formula	case	method	remark	E − E_v of Si for the vertical -1 → 0 transition [eV]	reorganisation energy released in charge state 0 after vertical charge transition from -1 [eV]	ΔQ between the relaxed geometries of charge states 0 and -1 [amu^½ Å]
interstitial H in the SiO₂/Si(110) interface region	3.4 Å from interface 2 into the Si, q = +1: bonded to 2 Si, q = -1: bonded to 1 Si	HSE06	one site in one model; a metastable level; its depth differs with its charge; this method missed its lab check; includes rebonding	0.40	0.45	5.4